First-principles data

When a neutral silicon vacancy defect (v_Si) (site 14 of 15) in ordered Ge₀.₀₆₂₅Si₀.₉₃₇₅ in Cm (48-atom supercell) is calculated with PW91 (remark: doubtful), the total spin moment m_s of the cell is 0.461 Bohr magnetons and the max. atomic spin moment m_s is 0.098 Bohr magnetons.
We ran DFT-PBE on a neutral Cd vacancy in CdTiO3 in Imma (40-atom cell) (remark: doubtful: the moment doesn't fit the electron count, so bands are partly filled on this k-mesh) and found that its total spin moment m_s of the cell is 1.859 Bohr magnetons and its max. atomic spin moment m_s is 0.135 Bohr magnetons.
We ran DFT-HSE06 on a substitutional tellurium impurity at the iodine site (Te_I) (site 1 of 2) in 4H-CdI₂ (site fraction 1/16) (remark: doubtful) and found that its total spin moment m_s of the cell is 1 Bohr magnetons.
We ran DFT-r2SCAN on Ga substituting for Ge (site 5 of 5) in SiGe5N8 in Pm (1 in 10) (remark: doubtful) and found that its total spin moment m_s of the cell is 0.092 Bohr magnetons and its max. atomic spin moment m_s is 0.013 Bohr magnetons.
When a substitutional magnesium impurity at the silicon site (Mg_Si) (site 2 of 6) in ordered Sn₀.₂₅Si₀.₇₅ in R3m (site fraction 1/24) is calculated with DFT-PBEsol (remark: doubtful), the total spin moment m_s of the cell is 0.211 Bohr magnetons and the max. atomic spin moment m_s is 0.018 Bohr magnetons.
We ran optB86b-vdW on a neutral gallium-on-selenium antisite (Ga_Se) (site 1 of 2) in GaSe in P6̄m2 (32-atom supercell) (remark: doubtful: the moment doesn't fit the electron count, so bands are partly filled on this k-mesh) and found that its total spin moment m_s of the cell is 0.556 Bohr magnetons and its max. atomic spin moment m_s is 0.110 Bohr magnetons.
We ran DFT-PBEsol on a substitutional cadmium impurity at the lithium site (Cd_Li) in LiCl in Immm (+1.5% (110) epitaxial strain, dopant fraction 1/27) and found that its total spin moment m_s of the cell is 1 Bohr magnetons and its max. atomic spin moment m_s is 0.311 Bohr magnetons.
We ran mBJ on a neutral tellurium vacancy defect (v_Te) in SnPbSTe in R3m (28-atom supercell) (remark: doubtful) and found that its total spin moment m_s of the cell is 0.461 Bohr magnetons and its max. atomic spin moment m_s is 0.044 Bohr magnetons.